First-principles data

Task: estimate the PET-MAD-S 1.6+D3(BJ) (machine-learned potential) result for Na$_2$LiCa$_6$N$_3$Se$_3$ [No. 12] (under biaxial strain of -1.5% in the (100) plane).
Answer: volume per atom 19 Å3/atom

Q: What does SevenNet-l3i5 (machine-learned potential) give for Ru$_2$Rh$_3$Ag$_3$ [No. 25]?
A: The G$_H$ is 32.69 GPa, the VRH Young's modulus is 91.86 GPa, the Hill-averaged Poisson ratio is 0.405, the polycrystalline P-wave velocity is 4.270 km s⁻¹, the polycrystalline transverse sound velocity is 1.707 km s⁻¹ and the θ$_D$ from the mean sound velocity is 231.2 K.

Q: What does PET-OMat-S (machine-learned potential) give for CrV$_3$C$_2$N$_2$ [No. 187]?
A: The formation energy is -0.6 eV atom⁻¹.

Q: What does r2SCAN+rVV10 give for ordered CdS$_{0.4}$Se$_{0.6}$ [No. 139] (-3.6% [001] uniaxial strain) (remark: doubtful: the gap is so narrow that the bands may be crossed or inverted)?
A: The computed smallest direct gap is 0.839 eV.

Task: estimate the PET-OMat-S (machine-learned potential) result for Pd$_9$Ni$_2$Au [No. 123].
Answer: bulk modulus 158 GPa

Q: What does MS2 give for CdHfSiO$_5$ [No. 15]?
A: The m$_e$* is 0.43 m₀.

Task: estimate the r2SCAN result for ordered In$_{0.6}$Ga$_{0.4}$P$_{0.4}$As$_{0.6}$ [No. 44] (-3.6% biaxial strain in (010), no Poisson relaxation).
Answer: computed VBM–CBM gap 0.9 eV

Q: What does HSE06+BSE give for monogermane [No. 217] (at a pressure of 1 GPa)?
A: The E$_b$ (lowest direct exciton) is 1.404 eV, the spectral position of the lowest-energy bright exciton is 6.291 eV and the refractive index at 589 nm including excitonic effects is 1.869.

Q: What does HSE06 give for SnSb$_3$ [No. 166]?
A: The N(E) within ~0.2 eV of E$_F$ is 0.263 states/eV per atom.

Q: What does SevenNet-0 (machine-learned potential) give for NbZn$_2$Co [No. 123]?
A: The lowest Γ-point phonon frequency excluding acoustic modes (imaginary reported as negative) is 68.71 cm-1.

Task: estimate the PBEsol+SOC result for Cr$_3$Fe [No. 223] (remark: doubtful).
Answer: N(E) within ~0.2 eV of E$_F$ 1.629 states/eV per atom

Task: estimate the PBEsol result for ZrPdAuIn [No. 216].
Answer: bulk modulus 152 GPa